First-principles data

According to HSE06 + Boltzmann transport with a constant mean free path, Cu2 Hf1 In1 in Fm-3m (r2SCAN structure) (remark: the same calculation in r2SCAN missed its lab check) has an ordinary RH at 295 K (low-field limit, negative if electron-like) of -2.33 ×10⁻¹⁰ m³/C. According to r2SCAN + SOC + Boltzmann transport with a constant mean free path, Nb1 Sn2 in Fddd (r2SCAN structure, axes a < b < c) (remark: the same calculation in r2SCAN missed its lab check; a component's sign depends on the scattering that is assumed) has an ordinary Hall coefficient for B ∥ a and ωcτ ≪ 1 at 295 K (RH < 0 for electrons) of -2.03 ×10⁻¹⁰ m³/C, an ordinary RH at 295 K (H ∥ b, low-field limit, negative if electron-like) of 4.09 ×10⁻¹⁰ m³/C, an ordinary Hall resistivity per unit field ρH/B at 295 K for weak B along c (negative for electron-like conduction) of -0.191 ×10⁻¹⁰ m³/C and an ordinary Hall coefficient R0 in the weak-field limit at 295 K, averaged over directions (negative for electron-like carriers) of 0.622 ×10⁻¹⁰ m³/C. At the r2SCAN + Boltzmann transport with a constant mean free path level, Ge2 Ni2 Sr1 in I4/mmm (r2SCAN structure) (remark: this method missed its lab check; the bands' parts of the mean Hall coefficient nearly cancel, so unequal scattering could change even its sign) shows an ordinary Hall coefficient for B ∥ a and ωcτ ≪ 1 at 295 K (RH < 0 for electrons) of 0.101 ×10⁻¹⁰ m³/C, an ordinary Hall resistivity per unit field ρH/B at 295 K for weak B along c (negative for electron-like conduction) of 0.508 ×10⁻¹⁰ m³/C and an ordinary Hall coefficient R0 in the weak-field limit at 295 K, averaged over directions (negative for electron-like carriers) of 0.237 ×10⁻¹⁰ m³/C. According to HSE06 + Boltzmann transport with a constant mean free path, Ba3 Ge16 Ir4 in I4/mmm (r2SCAN structure) (remark: the same calculation in r2SCAN missed its lab check; a component's sign depends on the scattering that is assumed) has an ordinary Hall coefficient for B ∥ a and ωcτ ≪ 1 at 295 K (RH < 0 for electrons) of 1.43 ×10⁻¹⁰ m³/C, an ordinary Hall resistivity per unit field ρH/B at 295 K for weak B along c (negative for electron-like conduction) of -3.21 ×10⁻¹⁰ m³/C and an ordinary Hall coefficient R0 in the weak-field limit at 295 K, averaged over directions (negative for electron-like carriers) of -0.117 ×10⁻¹⁰ m³/C. According to r2SCAN + SOC + Boltzmann transport with a constant mean free path, Li5 Tl2 in R-3m (r2SCAN structure) (remark: the same calculation in r2SCAN missed its lab check; a component's sign depends on the scattering that is assumed) has an ordinary Hall coefficient for B ∥ a and ωcτ ≪ 1 at 295 K (RH < 0 for electrons) of 0.126 ×10⁻¹⁰ m³/C, an ordinary Hall resistivity per unit field ρH/B at 295 K for weak B along c (negative for electron-like conduction) of 1.46 ×10⁻¹⁰ m³/C and an ordinary Hall coefficient R0 in the weak-field limit at 295 K, averaged over directions (negative for electron-like carriers) of 0.570 ×10⁻¹⁰ m³/C. According to r2SCAN + Boltzmann transport with a constant relaxation time, Hg1 Y1 in Pm-3m (r2SCAN structure) (remark: this method missed its lab check on Hall coefficients for a constant mean free path; the mean Hall coefficient's sign depends on the scattering that is assumed) has an ordinary RH at 295 K (low-field limit, negative if electron-like) of -0.728 ×10⁻¹⁰ m³/C. At the r2SCAN + SOC + Boltzmann transport with a constant relaxation time level, Ca1 Ge2 Zn2 in I4/mmm (r2SCAN structure) (remark: the same calculation in r2SCAN missed its lab check on Hall coefficients for a constant mean free path; a component's sign depends on the scattering that is assumed) shows an ordinary Hall coefficient for B ∥ a and ωcτ ≪ 1 at 295 K (RH < 0 for electrons) of 6.35 ×10⁻¹⁰ m³/C, an ordinary Hall resistivity per unit field ρH/B at 295 K for weak B along c (negative for electron-like conduction) of 2.14 ×10⁻¹⁰ m³/C and an ordinary Hall coefficient R0 in the weak-field limit at 295 K, averaged over directions (negative for electron-like carriers) of 4.95 ×10⁻¹⁰ m³/C. According to r2SCAN + Boltzmann transport with a constant mean free path, Al2 Pt3 Sr1 in P6/mmm (r2SCAN structure) (remark: this method missed its lab check; the bands' parts of the mean Hall coefficient nearly cancel, so unequal scattering could change even its sign; so anisotropic that a polycrystal's value can lie far from the mean) has an ordinary Hall coefficient for B ∥ a and ωcτ ≪ 1 at 295 K (RH < 0 for electrons) of 4.16 ×10⁻¹⁰ m³/C, an ordinary Hall resistivity per unit field ρH/B at 295 K for weak B along c (negative for electron-like conduction) of -8.45 ×10⁻¹⁰ m³/C and an ordinary Hall coefficient R0 in the weak-field limit at 295 K, averaged over directions (negative for electron-like carriers) of -0.043 ×10⁻¹⁰ m³/C.